Computed values

amorphous ternary oxide containing indium and gallium in a mole ratio of 3 to 1, 18 non-hydroxyl O atoms (those within 4 Å of the defect) at an O vacancy holding two H (charge +2; as one H on metal and a hydroxyl; the missing O was bonded to 1 In and 2 Ga; nearest metals Ga at 1.7 Å, Ga at 2.2 Å, In at 2.4 Å, In at 3.2 Å and Ga at 3.4 Å) / DFT (r2SCAN) (remark: not checked against measurements; a learned potential made the glass; includes a lasting rearrangement of the glass; without the cell's charged background, about 0.2 eV higher per unit of positive charge) / mean initial-state O 1s core-level shift (CLS) in binding energy vs. the same atoms without the defect 0.14 eV
aqueous cleavage of the In-O bond of In(OH)2(H2O)-OSn(OH)3 (a cluster model of an oxide of In, Ga, Zn or Sn, such as IGZO or ITO) by HCl, 3 further explicit waters, etchant at 1 mol/L, its parts already together, a path on which the metal first binds the new group / PBE0-D3(BJ)/SMD//B3LYP-D4 (remark: this method missed its lab check; the change with temperature is unreliable; the metal has fewer neighbors than in many solids, so may react far more easily than its film; the metal may hold too few waters; ωB97M-V's barriers on metals are below measured ones; forms with a further bridge, which can be much lower, were left out) / log10 of the Eyring rate constant per bond (s⁻¹) at 80 °C and 1 M preassociated etchant 6.7
an isolated pair of neutral Ni and Hg atoms, lowest electronic state found, relative to the separate atoms / scalar-relativistic ωB97M-V (remark: not checked against measurements) / E_int at R = 0.35 Å 7896.6 eV / E_int at R = 0.4 Å 5378.0 eV / E_int at R = 0.45 Å 3792.8 eV / E_int at R = 0.5 Å 2734.6 eV / E_int at R = 0.6 Å 1448.7 eV / E_int at R = 0.7 Å 797.6 eV
glassy InGaZnO4, Zn atom (bonded to 4 O; 3.40 Å from the defect) at an O vacancy holding two H (charge +2; as one H on metal and a hydroxyl; the missing O was bonded to 2 Ga and 1 Zn; nearest metals Ga at 1.8 Å, Ga at 1.9 Å, Zn at 2.5 Å, Zn at 3.9 Å and Ga at 3.9 Å) / DFT (r2SCAN) (remark: such values missed their lab check; a learned potential made the glass) / ⁶⁷Zn quadrupolar coupling constant C_Q 22.7 MHz / quadrupole asymmetry parameter η 0.16
clean (110) surface of molybdenum, reaction Mo(CO)6 → Mo(CO)5* + CO* at a full inhibitor layer of bis(dimethylamino)dimethylsilane (bound by SiMe2(NMe2)2 → SiC6H17N2* + ½ H2; 2.0 per nm²), 1.54 nm² cell, gas at 10 Pa / transition-state theory on rev-vdW-DF2//r²SCAN+rVV10 (remark: not checked against measurements; from a constrained structure, not a true saddle; the inhibitors move aside, over an unknown barrier; the top may be a constrained point on the way into the layer; with estimated vibrations) / Arrhenius activation energy for reaction from the adsorbed state (250 °C) 0.89 eV / log10(k/s⁻¹) from the adsorbed state at 250 °C 2.2 / log10 of the backward rate constant (s⁻¹) at 250 °C -17.2 / base-10 logarithm of the reactive sticking coefficient, 250 °C -11.1
antipolar orthorhombic (Pbca) HfO2 co-doped with 12.5 cat.% Ga and 12.5 cat.% Nb, stress-free, one quasi-random Hf24Ga4Nb4O64 cell / DFT (r2SCAN) (remark: not checked against measurements) / smallest pseudocubic lattice constant 4.960 angstrom / intermediate axis length of the pseudocubic unit cell 5.028 angstrom / longest edge of the pseudocubic cell 5.180 angstrom
[VO(OH)(H2O)4]²⁺ complex in water, octahedral, singlet / B3LYP-D4/C-PCM with no outer waters / oxygen–hydrogen bond length for the most positive hydrogen 0.973 angstrom / zero-point energy 310.4 kJ mol⁻¹ / number of atoms coordinated to V 6
bond-breaking step RuO4* → RuO3* + O* on hydrogen-precovered ruthenium (0001), 7.9 H nm⁻², 1.02 nm² cell / harmonic transition-state theory on RPBE//rev-vdW-DF2 (remark: an adsorbed state may be short-lived; it may split as it lands; no saddle, as the path falls straight to the products; may be too fast, as any rise to the separated fragments isn't counted) / log10 of the forward rate constant in s⁻¹ at 200 °C 13.0 / log10 of the forward rate constant in s⁻¹ at 300 °C 13.1 / log10 of the forward rate constant in s⁻¹ at 400 °C 13.1
SiH4 adsorbed on H-terminated Si(100)-(2×1) with one H per dimer atom, coverage 0.85 per nm², intact / RPA@PBEsol//r²SCAN+rVV10 (remark: not checked against measurements) / E_slab+ads − E_slab − E_ads,free -0.15 eV
one Al atom on free-standing pristine monolayer 1H-MoS2, at 4% biaxial tension / RPBE on r²SCAN+rVV10 geometries (remark: the same calculation in r2SCAN+rVV10 missed its lab check) / binding energy at the most stable site, relative to the free atom (positive = bound) 1.58 eV / relative energy of the permeation transition state (reference: isolated atom) 0.79 eV
V_O near the interfaces of a HfO2/SiO2 bilayer on Si(110), 0.9 Å into the amorphous HfO2 from interface 2, the first interface of SiO2 with HfO2, at a site bonded to 3 Hf / hybrid DFT (HSE06) (remark: one site in one model) / total spin magnetisation in charge state 0 0.00 Bohr magnetons / shortest Hf–Hf internuclear distance across the vacancy with defect charge q = 0 3.31 angstrom
amorphous ternary oxide containing indium and zinc in a mole ratio of 1 to 5, O atom (bonded to 1 In and 3 Zn; 2.78 Å from the defect) at an O vacancy (charge +2; the missing O was bonded to 4 Zn; nearest metals Zn at 2.0 Å, Zn at 2.4 Å, Zn at 2.4 Å, Zn at 2.5 Å and Zn at 3.2 Å) / HSE06 on r²SCAN geometries (remark: such values missed their lab check; a learned potential made the glass; includes a lasting rearrangement of the glass) / ¹⁷O quadrupolar coupling constant C_Q -2.39 MHz